Computed values

Formula  Case  Method  Result
polar Pca2₁ Hf0.5Zr0.5O2 with anion-site N at 3.12% and charge-compensating O vacancies at 1.56% of the O sites  coherent with the (111) plane of the polar phase at 0% biaxial strain, in its own most stable orientation, one SQS supercell (Hf16Zr16O61N2)  r²SCAN+rVV10  effective coordination number of Hf 6.7; mean bond length of Hf 2.135 Å; effective coordination number of Zr 6.6; mean bond length of Zr 2.144 Å; effective coordination number of O 3.4; mean bond length of O 2.139 Å
polar Pca2₁ HfO2 with anion-site C at 1.56% and charge-compensating O vacancies at 1.56% of the O sites  Hf32CO62 supercell, cell shape and volume relaxed to zero stress  r²SCAN+rVV10  effective coordination number of Hf 6.7; mean bond length of Hf 2.132 Å; effective coordination number of O 3.4; mean bond length of O 2.130 Å; effective coordination number of C 3.9; mean bond length of C 2.180 Å
Hf0.5Zr0.5O2 in space group Pca2₁ (No. 29)  coherent with the (011) plane of the polar phase at -3% biaxial strain, in its own most stable orientation, one SQS supercell (Hf16Zr16O64)  r²SCAN+rVV10  effective coordination number of Hf 6.8; mean bond length of Hf 2.113 Å; effective coordination number of Zr 6.8; mean bond length of Zr 2.126 Å; effective coordination number of O 3.4; mean bond length of O 2.118 Å